Relaxed structures from a DFT study of the reaction Se-Se + HCl → Se-Cl + H-Se of one molecule with one Se-Se bond in amorphous GeSe2

They can include metastable forms, forms that only their symmetry keeps from distorting, and reference structures, such as a clean host or a free molecule. Many lattices were held, and may come from another functional. Learned potentials proposed many of the starting structures, and made any amorphous part.

A cell of the film after the gas was taken out (34 Ge and 68 Se atoms), relaxed in r2SCAN+rVV10:
102
Lattice="14.85 -0.4396 0.6758 -0.4417 14.331 0.0771 0.707 0.0677 14.2996" pbc="T T T"
Ge 2.897 13.433 0.23
Se 6.605 3.244 1.043
Se 2.802 4 0.952
Se 13.306 6.119 1.015
Se 0.099 9.829 1.033
Ge 4.334 2.121 1.447
Ge 12.806 8.378 1.545
Se 10.206 3.333 1.611
Se 8.404 9.659 2.211
Ge 12.128 4.56 2.39
Se 3.339 13.155 2.483
Ge 12.986 1.127 2.692
Se 6.176 6.837 2.698
Se 14.009 3.242 2.94
Ge 8.641 7.205 2.879
Ge 5.435 11.741 2.863
Ge 6.156 4.526 3.005
Se 2.986 8.432 2.976
Ge 0.697 8.998 3.16
Se 10.712 0.874 3.399
Se 11.595 8.9 3.521
Se 1.39 1.577 3.632
Se 14.506 -0.369 3.818
Se 3.921 4.104 3.81
Se 6.537 13.842 3.782
Se 10.457 12.905 4.175
Se 7.772 3.618 4.486
Se 11.095 5.149 4.459
Se 14.599 6.539 4.683
Se 0.451 10.718 4.778
Ge 12.327 7.109 4.88
Ge 8.324 13.199 5.184
Se 3.156 7.927 5.263
Se 4.118 11.768 5.347
Se 8.023 7.506 5.566
Ge 2.436 10.11 5.934
Ge 0.916 2.048 5.959
Ge 4.249 3.576 6.096
Se 8.089 11.041 6.121
Ge 7.54 5.215 6.192
Se 9.188 0.577 6.749
Se 5.125 1.542 6.747
Se 13.443 2.157 6.79
Se 1.994 3.973 6.839
Ge 5.899 11.233 6.935
Se 1.204 14.29 6.931
Se 11.853 7.91 7.06
Se 5.417 5.356 7.222
Ge 9.611 7.251 7.38
Se 5.378 9.016 7.522
Se 9.296 4.924 7.763
Se 0.333 7.272 8.216
Se 2.027 10.816 8.157
Se 12.437 13.046 8.3
Se 5.501 13.052 8.377
Ge 7.955 -0.066 8.673
Ge 13.074 0.995 8.818
Ge 5.055 2.587 9.036
Ge 1.45 0.325 9.171
Ge 0.296 9.483 9.151
Se 9.023 8.595 9.257
Se 3.797 6.879 9.721
Se 11.101 1.85 9.795
Ge 5.561 8.482 9.835
Se 12.861 9.797 9.8
Se 7.242 1.811 9.895
Se 3.649 0.399 10.162
Se 0.371 5.986 10.181
Se 7.483 7.128 10.248
Ge 13.071 12.092 10.342
Se 8.623 12.849 10.334
Se 14.763 1.581 10.413
Se 0.438 12.734 10.484
Se 5.501 10.637 10.738
Ge 10.613 -0.004 11.237
Ge 2.058 7.343 11.217
Se 11.854 7.066 11.38
Se 1.036 9.444 11.403
Se 2.276 3.473 11.676
Se 5.778 4.538 11.942
Se 9.011 4.22 11.989
Se 11.871 12.937 12.19
Ge 3.171 1.395 12.329
Se 9.283 9.81 12.509
Ge 10.976 5.257 12.649
Se 12.791 3.719 12.731
Ge 3.746 4.77 13.063
Ge 5.35 10.609 13.107
Ge 11.039 8.381 13.176
Se 3.209 11.592 13.218
Se 9.847 0.859 13.335
Se 5.355 0.976 13.314
Se 2.683 6.884 13.422
Ge 7.466 5.372 13.572
Se 1.944 0.248 14.005
Ge 11.777 2.072 14.097
Se 5.931 8.57 14.165
Se 12.616 9.849 14.165
Se 6.979 12.03 14.163
Ge 7.971 9.834 14.496
Se 10.447 6.59 14.618
Se 13.58 0.625 14.671
